Calculated properties

Calculations on gaseous Re(NMe2) (name: (dimethylamido)rhenium) with G0W0@ωB97X-D3(BJ)//ωB97X-D3(BJ) (remark: not checked against measurements) yield a binding energy of occupied level 13 (counted from the highest, with levels of like energy grouped) of 16.1 eV, a binding energy of occupied level 14 (counted from the highest, with levels of like energy grouped) of 20.3 eV, a binding energy of occupied level 15 (counted from the highest, with levels of like energy grouped) of 23.1 eV and a binding energy of occupied level 16 (counted from the highest, with levels of like energy grouped) of 27.6 eV.
Calculations on the aqueous cleavage of the Ge-Si bond of Ge(SiH3)3-SiH3 (a cluster model of SiGe) by OH⁻ with N(CH3)4⁺ (3 further explicit waters, etchant at 1 mol/L, its parts already together, direct path with no adduct) with r2SCAN-D4/SMD//B3LYP-D4 (remark: this method missed its lab check; in ωB97M-V/SMD it lies below a neighboring minimum, so is no barrier from that side) yield a Gibbs energy of the first transition state relative to the separated reactants (Ge-O forms and Ge-Si breaks, 25 °C) of 119.7 kJ/mol.
Calculations on gaseous Nb(SH)3 (name: tris(sulfanyl)niobium) with G0W0@ωB97X-D3(BJ)//ωB97X-D3(BJ) (remark: not checked against measurements) yield a binding energy of occupied level 7 (counted from the highest, with levels of like energy grouped) of 11.1 eV, a binding energy of occupied level 8 (counted from the highest, with levels of like energy grouped) of 11.5 eV, a binding energy of occupied level 9 (counted from the highest, with levels of like energy grouped) of 11.7 eV, a binding energy of occupied level 10 (counted from the highest, with levels of like energy grouped) of 14.1 eV, a binding energy of occupied level 11 (counted from the highest, with levels of like energy grouped) of 14.3 eV and a binding energy of occupied level 12 (counted from the highest, with levels of like energy grouped) of 21.9 eV.
Calculations on Au_2 on bare CoSi2(111) terminated by a Si-Co-Si trilayer (lowest form found, unreacted with the surface) with RPBE (remark: the same calculation in r2SCAN+rVV10 missed its lab check) yield a binding energy per atom against isolated adatoms (positive if bound) of -0.26 eV, an energy to detach one atom as an isolated adatom of -0.51 eV, an energy per atom relative to the bulk metal of -0.20 eV and a binding energy per atom against free atoms (positive if bound) of 2.66 eV.
With B3LYP-D4/C-PCM with no outer waters, we obtain for [FeBr2(H2O)4]+ (solvent: water) (octahedral, sextet) a highest harmonic wavenumber of 3808 cm-1.
Calculations on Hf on Nb's site in B-Nb2O5 in C2/c with DD-RSH-CAM (remark: spin-orbit coupling matters here, and is left out; less sure for a partly filled d or f shell; a charge may not be stable; this method missed its lab check) yield a transition level above valence band (+1/0) of 1.56 eV and a transition level below conduction band (+1/0) of 3.26 eV.
Calculations on the product complex (PC) for MoCl4F + HF → MoCl3F2 + HCl (protolysis, gas phase) (doublet) with ωB97X-D3(BJ) yield a Mo-Cl distance (bond that the reaction breaks) of 2.76 Å, a Mo-Cl Mayer bond order (bond that the reaction breaks) of 0.38, a H-F distance (bond that the reaction breaks) of 3.23 Å, a H-F Mayer bond order (bond that the reaction breaks) of 0.00, a Mo-F distance (bond that the reaction forms) of 1.81 Å and a Mo-F Mayer bond order (bond that the reaction forms) of 0.99.
Calculations on the adsorbed product of the step O-H* + (O)2SiHCl* → (O)3SiH* + HCl (earlier: SiHCl3 binds at O-H and loses Cl as HCl, then the grafted group loses Cl as HCl to another O-H) on hydroxylated α-Al2O3(0001) termination with 15.3 μ-OH/nm² (coverage 0.73 per nm²) with r2SCAN on r2SCAN+rVV10 geometries (remark: the product may have lower forms) yield a shift of the vacuum level by the adsorbate (relative to the adsorbate-free surface) of 0.33 eV.